Calculated properties

complex of ZrH₂Cl₂ with SiH₃Cl formed when ZrHCl₃ and SiH₄ exchange ligands in the gas phase, singlet state by ωB97X-D3(BJ) → Zr–Cl distance (bond broken in the reaction) 2.72 angstrom, MBO of the Zr–Cl bond that breaks in the reaction 0.35, Si–H distance (bond broken in the reaction) 2.65 angstrom, MBO of the Si–H bond that breaks in the reaction 0.05, Zr-H bond distance (bond that forms during the reaction) 1.85 angstrom, MBO(Zr–H) for the bond formed during the reaction 0.92